First-principles data

cubic NiSi64 [#215], (1 0 0) facet, 8 Si termination above 8 Si, 8 Si, 8 Si, 8 Si, 8 Si and 8 Si, from the bulk band edges
functional: hybrid DFT (HSE06)
CBM depth below vacuum: 4.38 eV

hexagonal Laves phase ScRu2, (10-11) facet, a half layer of Ru termination above ScRu
functional: DFT (r2SCAN)
E_surf: 2.34 J/m²